Computed values

β-gallium sesquioxide (No. 12), N dopant on an O site next to a Ca dopant on a Ga site (N_O–Ca_Ga) by r2SCAN meta-GGA → (−/2−) thermodynamic transition level above the valence band edge 2.16 eV
calcium metaniobate (No. 12), (010) face, outermost layer CaNb2O6, subsurface CaNb2O6 by r2SCAN meta-GGA → occupied surface-state level above the bulk VBM 0.40 eV, direction-averaged surface stress (tensile positive) 1.3 N/m
tetragonal SiS2 (I-42d), Cl on S's site by r2SCAN with HSE06 band edges → (+/0) thermodynamic transition level above the valence band edge 2.65 eV, (+/0) thermodynamic transition level below the conduction band edge 1.56 eV, (0/−) thermodynamic transition level above the valence band edge 3.10 eV, (0/−) thermodynamic transition level below the conduction band edge 1.10 eV
B2 MoW, (100) face, outermost layer Mo, subsurface W by r2SCAN meta-GGA → electron work function 3.80 eV
Co3La2 (No. 64), (010) face, outermost layer La, subsurface Co by r2SCAN meta-GGA → electron work function 2.61 eV
Sr2V0.733Ir0.267O4 (No. 139), substitutionally disordered alloy by HSE06 hybrid DFT (remark: One of its two starts of the spins gave no result, and may have been far lower, so its energies are only upper limits) → calculated band gap 0.81 eV
KTbS2 (R-3m), S vacancy by r2SCAN+rVV10 with HSE06 band edges (remark: further charges may be stable; 4f levels left out) → (2+/+) thermodynamic transition level above the valence band edge 1.81 eV, (2+/+) thermodynamic transition level below the conduction band edge 1.38 eV, (+/0) thermodynamic transition level above the valence band edge 2.80 eV, (+/0) thermodynamic transition level below the conduction band edge 0.40 eV
Ba2Cu3AuSb4 (P-4m2), (001) surface, ending in half a plane of CuAu over Sb by r2SCAN meta-GGA → surface energy γ 0.75 J m-2
MgPSeS2 (C2/m), interstitial H by HSE06 hybrid DFT → (+/−) thermodynamic transition level above the valence band edge 1.88 eV, (+/−) thermodynamic transition level below the conduction band edge 1.57 eV
Fe6GeSi (No. 123), (001) face, outermost layer a half-occupied layer of FeGe, subsurface 2 Fe by r2SCAN meta-GGA → direction-averaged surface stress (tensile positive) 4.2 N/m
α-zinc pyrovanadate, Li dopant on a Zn site (Li_Zn), in the growth that favours it most by r2SCAN with HSE06 band edges (remark: further charges may be stable) → ΔH_f (E_F = E_VBM + E_g/2) 0.69 eV
hexagonal InSc3 (No. 194), (10-10) face, outermost layer ScIn, subsurface 2 Sc by r2SCAN meta-GGA → electron work function 3.87 eV
CsErZnSe3 (Cmcm), Er vacancy by r2SCAN+rVV10 with HSE06 band edges (remark: further charges may be stable) → number of unpaired electrons outside 4f shells in charge state +1 0.00, number of unpaired electrons outside 4f shells in charge state -1 0.00, number of unpaired electrons outside 4f shells in charge state -2 1, number of unpaired electrons outside 4f shells in charge state -3 0.00
Sr4Hf1.857Ti1.143O10 (No. 139), substitutionally disordered alloy by HSE06 hybrid DFT → calculated band gap 4.24 eV
beta-trisilicon tetranitride, O interstitial (O_i) by PBE0 → metastable (0/−) thermodynamic transition level above the valence band edge 2.92 eV
CdMgTe2 (No. 31), missing Mg atom (v_Mg) by r2SCAN+rVV10 with HSE06 band edges (remark: further charges may be stable) → free-to-bound emission linewidth at 300 K (electron capture in charge state -1) 0.33 eV